Calculated properties

- Ba2PbF6 (Immm, orthorhombic): LDA calculated band-gap energy 4.80 eV
- Ba4TeI4(001) slab (C2/m, monoclinic), thickness t = 10.3 Å: HSE06 calculated band-gap energy 0.00 eV
- Sc6CN2, (100)-oriented slab, thickness t ≈ 14 Å (ordered-cell indices): HSE06 calculated band-gap energy 0.00 eV
- BaIn(001) slab (Cmcm, orthorhombic), thickness t = 8.2 Å: PBEsol calculated band-gap energy 0.00 eV